First-principles data

formula; space group; theory; modulus of rigidity (G) [GPa]; modulus of elasticity [GPa]; Poisson ratio; density [g/cm3]; bulk modulus (K) [GPa]; universal anisotropy factor AU
LaAu2Zn5; Immm; r2SCAN; 23.1; 63.9; 0.38; 9.56; 89.6; 1.4
Ca2CuAl4Ge2; I4/mmm; r2SCAN; 43.9; 109; 0.24; 3.77; 68.5; 0.07